formula, symmetry, system, theory, remark, result
Ta3NbSe10, Cm, -, DFT (PBEsol), -, calculated density 6.151 g cm⁻³; average nearest-neighbor distance 2.457 Å; a-axis lattice constant 10.18 Å; b-axis lattice constant 9.907 Å; lattice constant c 8.045 Å; cell angle beta (conventional cell) 108.4 °
V2MnCoBi2, R3m, same cell size and shape as V2MnCoSb2, MACE-MPA-0 (machine-learned potential), -, single-crystal elastic constant C11 206.7 GPa; single-crystal elastic constant C12 171.4 GPa; single-crystal elastic constant C13 169.1 GPa; single-crystal elastic constant C33 166.2 GPa; single-crystal elastic constant C44 49.12 GPa
HfTiGe2, Pmma, -, DFT-LDA, without LO-TO splitting, highest-frequency Γ mode without LO–TO splitting 277 1/cm
Ta3Ti2C5, C2/m, -, DFT (PBEsol), -, electronic DOS in a window of about ±0.2 eV centered on the Fermi energy 0.300 states/eV per atom
rocksalt BN, -, -, DFT-LDA, -, energy difference ΔE with respect to the P63/mmc phase 1642 meV/atom
HgZn7Te8, Pm, "+3% biaxial strain in the (010) plane, other dimensions held", DFT (PBEsol), -, average electron effective mass 0.05 m₀
Al2TaNbO8, Cm, +1.5% biaxial strain in the (001) plane, WC, -, average electron effective mass 1.54 m₀
Pb2TiSnO6, P4/mmm, -, DFT (PBE), doubtful, average electron effective mass 0.72 m₀